Calculated properties

clean (110) facet of W, reaction Mo(MeCp)(CO)2(NO) → Mo(MeCp)(CO)(NO)* + CO* (Mo(MeCp)(CO)2(NO) = dicarbonyl(methylcyclopentadienyl)(nitrosyl)molybdenum) at a full inhibitor layer of acetic acid (bound by AcOH → C2H3O2* + ½ H2; 7.4 per nm²), lateral cell area 1.48 nm², under 10 Pa of gas by transition-state theory on optB88-vdW//r2SCAN+rVV10 (remark: not checked against measurements; a product has no bond to the surface, and might desorb; the inhibitors move aside, over an unknown barrier; the product can fall back, so it assumes a further step that takes 1 s; with estimated vibrations) → log₁₀ of the net reaction rate per surface site (s⁻¹) at 150 °C, side reactions ignored -32.1, log₁₀ of the net reaction rate per surface site (s⁻¹) at 250 °C, side reactions ignored -29.4, log₁₀ of the net reaction rate per surface site (s⁻¹) at 350 °C, side reactions ignored -27.6
amorphous TiO2 with 4.1 OH per nm², reaction O-H* + Hf(NMe2)4 → O-Hf(NMe2)3* + HNMe2 (Hf(NMe2)4 = tetrakis(dimethylamido)hafnium) at a full inhibitor layer of ethanol (bound by EtOH + OH* → C2H5O* + H2O; 4.1 per nm²), less one molecule per cell,, 1.46 nm² cell, gas at 10 Pa by transition-state theory on r2SCAN+rVV10 (remark: not checked against measurements; one patch of a glass that a learned potential made; with estimated vibrations) → log₁₀ of the net reaction rate per surface site (s⁻¹) at 150 °C, side reactions ignored -1.7, log₁₀ of the net reaction rate per surface site (s⁻¹) at 250 °C, side reactions ignored -1.3, log₁₀ of the net reaction rate per surface site (s⁻¹) at 350 °C, side reactions ignored -2.0
clean (111) facet of Cu, reaction thiophene → C4H3S* + H* (by C-H scission), lateral cell area 0.88 nm², under 10 Pa of gas by transition-state theory on r2SCAN+rVV10 (remark: this method missed its lab check on sticking probabilities; assumes that the H is carried off) → log₁₀ of the net reaction rate per surface site (s⁻¹) at 150 °C, side reactions ignored -3.0, log₁₀ of the net reaction rate per surface site (s⁻¹) at 250 °C, side reactions ignored -2.2, log₁₀ of the net reaction rate per surface site (s⁻¹) at 350 °C, side reactions ignored -1.7, log₁₀ of the net reaction rate per surface site (s⁻¹) at 450 °C, side reactions ignored -1.3
a-Si3N4 surface bearing 4.3 NH2 groups and 4.3 NH groups per nm², reaction NH2* + Hthd → thd* + NH3 (Hthd = 2,2,6,6-tetramethyl-3,5-heptanedione (enol)), lateral cell area 2.33 nm², under 10 Pa of gas by transition-state theory on r2SCAN+rVV10 (remark: this method missed its lab check on sticking probabilities; a higher saddle may lie on the way; an upper limit; its edge-sharing tetrahedra may be unusually reactive; one patch of a glass that a learned potential made; the slab has a lower form) → log₁₀ of the net reaction rate per surface site (s⁻¹) at 150 °C, side reactions ignored -5.8, log₁₀ of the net reaction rate per surface site (s⁻¹) at 250 °C, side reactions ignored -5.1, log₁₀ of the net reaction rate per surface site (s⁻¹) at 350 °C, side reactions ignored -4.7, log₁₀ of the net reaction rate per surface site (s⁻¹) at 450 °C, side reactions ignored -4.3
clean (0001) facet of Ru, reaction [C4H9S]* + HfI4 → I* + [C4H9S]HfI3 at a full inhibitor layer of butanethiol (bound by BuSH → C4H9S* + ½ H2; 5.7 per nm²), less one molecule per cell,, lateral cell area 1.57 nm², under 10 Pa of gas by transition-state theory on rev-vdW-DF2//r2SCAN+rVV10 (remark: not checked against measurements; a lower path may exist; from a constrained structure, not a true saddle; the separated products may be too high; the top may be a constrained point on the way into the layer; with estimated vibrations) → log₁₀ of the net reaction rate per surface site (s⁻¹) at 150 °C, side reactions ignored -17.6, log₁₀ of the net reaction rate per surface site (s⁻¹) at 250 °C, side reactions ignored -14.5, log₁₀ of the net reaction rate per surface site (s⁻¹) at 350 °C, side reactions ignored -12.3
amorphous SiO2 with a methylated surface, used as a model of SiOCH, having 2.8 Si-CH3 and 1.4 OH per square nanometer, reaction O-[C3H9Si]* + RuCp2 → O-Ru(C5H5)* + [C3H9Si]C5H5 (RuCp2 = bis(cyclopentadienyl)ruthenium) at a full inhibitor layer of (dimethylamino)trimethylsilane (bound by SiMe3(NMe2) + H* → SiC3H9* + C2H7N; 0.7 per nm²), lateral cell area 1.45 nm², under 10 Pa of gas by transition-state theory on rev-vdW-DF2//r2SCAN+rVV10 (remark: not checked against measurements; a higher saddle may lie on the way; from a constrained structure, not a true saddle; one patch of a glass that a learned potential made; the slab may have a lower form; with estimated vibrations) → log₁₀ of the net reaction rate per surface site (s⁻¹) at 150 °C, side reactions ignored -35.7, log₁₀ of the net reaction rate per surface site (s⁻¹) at 250 °C, side reactions ignored -29.0, log₁₀ of the net reaction rate per surface site (s⁻¹) at 350 °C, side reactions ignored -24.4
a-Al2O3 (7.2 OH/nm²), reaction O-H* + Ru(tmm)(CO)3 → O-Ru(CO)3(tmm·H)* (Ru(tmm)(CO)3 = tricarbonyl(trimethylenemethane)ruthenium) at a full inhibitor layer of ethanol (bound by EtOH + OH* → C2H5O* + H2O; 5.4 per nm²), lateral cell area 1.11 nm², under 10 Pa of gas by transition-state theory on r2SCAN+rVV10 (remark: not checked against measurements; from a constrained structure, not a true saddle; one patch of a glass that a learned potential made; the final products' energy is unknown; the slab has a lower form; with estimated vibrations) → log₁₀ of the net reaction rate per surface site (s⁻¹) at 150 °C, side reactions ignored -48.4, log₁₀ of the net reaction rate per surface site (s⁻¹) at 250 °C, side reactions ignored -39.5, log₁₀ of the net reaction rate per surface site (s⁻¹) at 350 °C, side reactions ignored -33.4
wurtzite CoO(0001) with 5.7 bridging OH per nm² (a model of cobalt's native oxide), reaction [C2H3O2]* + Hf(NMe2)4 → NMe2* + [C2H3O2]Hf(NMe2)3* (Hf(NMe2)4 = tetrakis(dimethylamido)hafnium) at a full inhibitor layer of acetic acid (bound by AcOH + OH* → C2H3O2* + H2O; 5.7 per nm²), less one molecule per cell,, 1.40 nm² cell, gas at 10 Pa by transition-state theory on HSE06-D3(BJ)//r2SCAN+rVV10 (remark: not checked against measurements; from a constrained structure, not a true saddle; other bonds change too; the product can fall back, so it assumes a further step that takes 1 s; the top may be a constrained point on the way into the layer; with estimated vibrations) → log₁₀ of the net reaction rate per surface site (s⁻¹) at 150 °C, side reactions ignored -26.9, log₁₀ of the net reaction rate per surface site (s⁻¹) at 250 °C, side reactions ignored -23.2, log₁₀ of the net reaction rate per surface site (s⁻¹) at 350 °C, side reactions ignored -21.5